Simulation summary

monoclinic HfO₂ with a fluorinated (001) face carrying bridging fluorine at an areal density of 7.6 nm⁻², F atom (in ClF2; bonded to Cl; F-Cl 1.71 Å) of reacted ClF3 (split into ClF2 (on O) and F (on Hf)), coverage = 0.95/nm2 | r2SCAN ΔSCF on r2SCAN+rVV10 geometries (remark: not checked against measurements; one of several forms of this termination; the surface is metastable, as it has a lower form; other products may be lower) | F 1s CLS relative to gas-phase ClF₃ (F bonded to Cl, averaged over 3 atoms) -2.76 eV | ΔEIS(F 1s) relative to F bonded to Cl in gaseous ClF₃, averaged over 3 such F atoms -0.80 eV | core-hole screening (final-state) term of the F 1s shift relative to F bonded to Cl in gaseous ClF₃, a 3-atom average -1.96 eV
α-aluminum oxide, Hf–F defect pair (HfAl–FO), charge 0, atom: F with 2 Al at 1.82 to 1.86 Å, 1 Hf at 2.17 Å and 1 O at 2.31 Å, part of the defect | PBEsol ΔSCF on r2SCAN geometries (remark: such values missed their lab check, which had only other elements) | F 1s core-level binding energy shift relative to substitutional F on the O site in charge state +1 -1.24 eV
hydroxyl-terminated hexagonal La₂O₃(0001) with a surface OH density of 10.0 nm⁻², F atom (in ClF, which has no bond to the surface; bonded to Cl) of reacted ClF3 (split into ClF2 (on La) and F (on La)), coverage = 0.83/nm2 | HSE06 ΔSCF on r2SCAN+rVV10 geometries (remark: not checked against measurements; one of several forms of this termination; the surface is metastable, as it has a lower form; other products may be lower; a little less sure, as it converged slowly) | F 1s CLS relative to gas-phase ClF₃ (F bonded to Cl, averaged over 3 atoms) -4.50 eV
rhombohedral LAO, Sr–F defect pair (SrLa–FO), charge 0, atom: F with 2 Al at 2.01 to 2.02 Å, 1 Sr at 2.54 Å and 3 La at 2.75 to 2.91 Å, part of the defect | r2SCAN ΔSCF (remark: such values missed their lab check, which had only other elements) | F 1s core-level binding energy shift relative to substitutional F on the O site in charge state +1 -0.22 eV | F 1s BE shift due to initial-state effects, relative to the F-on-O defect at q = +1 -0.28 eV | final-state screening term in ΔEB(F 1s) relative to F_O(q = +1) 0.06 eV
clean (111) surface of platinum, F atom (bonded to Pt of the surface; F-surface Pt 2.03 Å) of reacted ClF3 (split into ClF (on Pt) and 2 × F (on Pt)), coverage = 0.94/nm2 | RPBE ΔSCF on r2SCAN+rVV10 geometries (remark: not checked against measurements; other products may be lower) | ΔEB(F 1s) + Φ(adsorbate-free surface), relative to the average over 3 F bonded to Cl in gaseous ClF₃ -5.44 eV
clean (101̄0)-oriented AlN surface, F atom (bonded to C, and to Al of the surface; F-C 1.50 Å, F-surface Al 1.95 Å) of intact adsorbed hexafluoroacetylacetone (enol), coverage = 1.08/nm2 | r2SCAN ΔSCF on r2SCAN+rVV10 geometries (remark: not checked against measurements; at best metastable, as a reacted form is lower) | F 1s core-electron binding energy (CEBE) shift referenced to an isolated Hhfac molecule (F attached to C, 1.32 Å from the adjacent heavy atom) -1.58 eV | initial-state part of the F 1s shift (relative to F bonded to C in gaseous Hhfac, 1.32 Å from its heavy neighbour) 0.48 eV | final-state (screening) part of the F 1s shift (relative to F bonded to C in gaseous Hhfac, 1.32 Å from its heavy neighbour) -2.06 eV
clean (111) surface of aluminum, F atom (bonded to W; F-W 1.87 Å) of intact adsorbed WF6, coverage = 0.91/nm2 | PBEsol ΔSCF on r2SCAN+rVV10 geometries (remark: not checked against measurements; partly dissociated, with a bond stretched by over 18%; at best metastable, as a reacted form is lower) | ΔBE(F 1s) vs. F bonded to W in WF₆(g) (adsorbate-free surface work function Φ added) -5.01 eV
F-terminated α-cristobalite SiO₂(101) (4.9 F/nm²), F atom (in CF2; bonded to C; one of 2 alike) of reacted CF2 (turned into CF3 (with F from the slab, on Si)), coverage = 0.61/nm2 | PBEsol ΔSCF on r2SCAN+rVV10 geometries (remark: not checked against measurements; other products may be lower) | F 1s binding energy shift relative to F bonded to C in gas-phase CF₂ -1.89 eV
4H-silicon carbide [P6₃mc], vacancy–F defect pair (VSi–FC), 4H polytype, charge -3, on the Si site with 4 C at 1.88 to 1.89 Å and the C site with 4 Si at 1.88 to 1.90 Å, atom: F with 1 Si at 1.62 Å, part of the defect | r2SCAN ΔSCF (remark: such values missed their lab check, which had only other elements) | F 1s core-level binding energy shift relative to substitutional F on the C site in charge state +1 -3.34 eV | F 1s BE shift due to initial-state effects, relative to the F-on-C defect at q = +1 -3.38 eV | final-state screening term in ΔEB(F 1s) relative to F_C(q = +1) 0.04 eV
clean (110) surface of molybdenum, F atom (bonded to C, and to Mo of the surface; one of 2 alike) of intact adsorbed CF2, coverage = 0.89/nm2 | PBEsol ΔSCF on r2SCAN+rVV10 geometries (remark: not checked against measurements; at best metastable, as a reacted form is lower) | ΔBE(F 1s) vs. F bonded to C in CF₂(g) (adsorbate-free surface work function Φ added) -4.69 eV
OH- and H-passivated Ge(100)-2×1 (one of each per dimer, OH lining one side of the row and H the other), F atom (bonded to Ge of the surface; one of 2 alike) of reacted F2 (split into 2 × F (on Ge)), coverage = 0.78/nm2 | r2SCAN ΔSCF on r2SCAN+rVV10 geometries (remark: not checked against measurements; other products may be lower) | F 1s core-level shift with respect to F bound to another F in gaseous F₂ -7.62 eV | F 1s core-level shift in the initial-state approximation (referenced to F bonded to F in gas-phase F₂) -4.03 eV | final-state contribution to the F 1s core-level shift relative to F bonded to F in gas-phase F₂ -3.59 eV
clean (110)-oriented RuAl surface, F atom (bonded to Ta; F-Ta 1.88 Å) of intact adsorbed TaF5, coverage = 1.00/nm2 | r2SCAN ΔSCF on r2SCAN+rVV10 geometries (remark: not checked against measurements; a charge-transfer final state, so the main line may lie higher) | ΔEB(F 1s) + Φ(adsorbate-free surface), relative to the average over 5 F bonded to Ta in gaseous TaF₅ -4.34 eV | final-state (screening) part of the F 1s shift (relative to F bonded to Ta in gaseous TaF5, a mean over 5 such atoms, after adding the adsorbate-free surface's work function) -2.54 eV